Q: What does PBE give for CdO8W2Zn (P2)?
A: The mean electron mass is 1.71 m_e.

Task: estimate the MACE-MPA-0 (machine-learned potential) result for In2Mg2O5 (P63/mmc).
Answer: shear modulus (Hill average) 41.86 GPa, Young's modulus (Hill average) 112.7 GPa, elastic constant C11 192.4 GPa, elastic constant C12 133.9 GPa, elastic constant C13 68.54 GPa and elastic constant C33 186.4 GPa

Task: estimate the rVV10 result for Ag2AlCu (I-4m2).
Answer: density of states within about 0.2 eV of the Fermi level 0.318 states/eV per atom and mean Fermi velocity 10.24 10⁵ m/s

Task: estimate the vdW-DF-C09 result for Cl3HgSr (R3c).
Answer: energy of formation -1.80 eV/atom

Task: estimate the LAK result for HfN2W (P-6m2) (+3.38% shear strain between [0001] and [11-20]).
Answer: density of states within about 0.2 eV of the Fermi level 0.241 states/eV per atom and mean Fermi velocity 2.677 10⁵ m/s

Q: What does Stillinger-Weber (force field) give for Cd3SSeTe (P3m1)?
A: The elastic constant C44 is 26.47 GPa, the Poisson's ratio (Hill average) is 0.268, the longitudinal speed of sound in a polycrystal is 3.947 km/s, the transverse speed of sound in a polycrystal is 2.223 km/s and the elastic Debye temperature is 240.7 K.

Q: What does SevenNet-0 (machine-learned potential) give for Eu2OSe (R-3m)?
A: The elastic constant C44 is 34.56 GPa, the Poisson's ratio (Hill average) is 0.350, the longitudinal speed of sound in a polycrystal is 3.512 km/s, the transverse speed of sound in a polycrystal is 1.688 km/s and the elastic Debye temperature is 200.7 K.

Q: What does PBE+D3(BJ) give for ZrSSe (P3m1) (on the lattice of SnSSe)?
A: The elastic constant C33 is 35.49 GPa and the elastic constant C44 is 11.31 GPa.

Task: estimate the PBEsol result for Ga4O8Si (C2/m) (at 1.5 GPa).
Answer: mean electron mass 0.30 m_e

Q: What does MACE-MPA-0 (machine-learned potential) give for CGeSnZr (P3m1) (remark: doubtful: it includes the strain energy of another functional's geometry)?
A: The energy of formation is 0.31 eV/atom.

Q: What does LDA give for KO6ScSn2 (Amm2) (at 16 GPa)?
A: The volume is 11.8 Å³/atom.

Q: What does PBE give for an ultrathin sheet of GeO4Sn (-0.8% uniaxial strain along a shortest lattice vector)?
A: The calculated smallest direct gap is 2.931 eV.

Task: estimate the MACE-MPA-0 (machine-learned potential) result for GeN4Si2 (Pm) (-1.5% biaxial strain in the (001) plane).
Answer: volume 11.0 Å³/atom

Q: What does PBEsol give for LaMgO4Sc (I4mm)?
A: The mean electron mass is 0.63 m_e.

Task: estimate the PBE result for Mn3O6W (R3).
Answer: net moment 0.50 μB/atom

Task: estimate the HSE06@PBE result for AgLiNa6S4 (C2/m) (-2% biaxial strain in the (010) plane).
Answer: calculated smallest direct gap 3.698 eV